At the PBEsol level, P<sub>Se</sub> in PbB<sub>2</sub>Se<sub>4</sub> (I422) (1 in 16) shows a ΔE<sub>sub</sub> of 1.47 eV.

According to PET-MAD-S 1.6 (machine-learned potential), Al<sub>In</sub> (next to 3 Cu and 7 Ni) in In<sub>4</sub>Cu<sub>3</sub>Ni<sub>5</sub> (P2/m) (1 in 8) has a ΔE<sub>sub</sub> of -1.08 eV.

At the HSE06 level, Sn substituting for Si in Ta2Si (I4/mcm) (1 in 8) shows a ΔE<sub>sub</sub> of 3.14 eV.

At the r2SCAN level, Cu<sub>Pt</sub> (site 3 of 3) in Pt<sub>4</sub>TaY<sub>2</sub>Ge<sub>3</sub> (C222) (1 in 12) shows a ΔE<sub>sub</sub> of 1.80 eV.

At the PET-OMat-S (machine-learned potential) level, Se<sub>Br</sub> (5-fold site) in BeCsBr<sub>3</sub> (C2/m) (1 in 24) shows a ΔE<sub>sub</sub> of 2.30 eV.

According to rVV10, S substituting for Se (6-fold site) in Bi3Se4 (R-3m) (1 in 16) has a ΔE<sub>sub</sub> of -0.17 eV.

According to vdW-DF, Ag<sub>Si</sub> in B27 titanium monosilicide (1 in 16) (remark: doubtful: it includes the strain energy of another functional's geometry) has a ΔE<sub>sub</sub> of 2.20 eV.

According to PET-OMat-S (machine-learned potential), Al substituting for Cd (site 6 of 7) in MgCd7SSe7 (P3m1) (1 in 21) has a ΔE<sub>sub</sub> of -0.06 eV.